DFT results

When HfZrNb3MoN6 (space group Amm2) is calculated with HSE03 (remark: doubtful: it includes the strain energy of another functional's geometry), the energy relative to the composition-weighted average of Hf2Nb3MoN6 and Zr2Nb3MoN6 in their Amm2 forms is 1.481 meV per atom.